First-principles data

Within r2SCAN+U and HSE06, Zr9VO20 (P1) (remark: signs depend on the cell's orientation) is found to have a piezoelectric strain constant d11 of 0.7 pC/N, a piezoelectric strain constant d12 of -0.2 pC/N, a piezoelectric strain constant d13 of -2.3 pC/N, a piezoelectric strain constant d14 of 1.4 pC/N, a piezoelectric strain constant d15 of 8.4 pC/N and a piezoelectric strain constant d16 of -0.8 pC/N.
CuSn(NH3)2(OH)6 (P-1) was studied in r2SCAN+rVV10, where its N root mean square displacement (1D RMSD) at 298 K equals 0.134 Å, its H root mean square displacement (1D RMSD) at 298 K equals 0.186 Å, its Cu root mean square displacement (1D RMSD) at 298 K equals 0.115 Å, its Sn root mean square displacement (1D RMSD) at 298 K equals 0.095 Å and its O root mean square displacement (1D RMSD) at 298 K equals 0.122 Å.